| compound | space group | case | theory | calculated band gap [eV] |
|---|---|---|---|---|
| GaCuSr2(11-20) slab | R3m | 8.7 Å thick | HSE06 | 0.00 |
| NaHF2 (sodium acid fluoride) | Pnnm | - | HSE06 | 9.34 |
| Ag3Al5 | Cm | (010) surface, 4.4 Å film | LDA | 0.00 |
| CaNbRh2 | P4/mmm | - | LDA | 0.00 |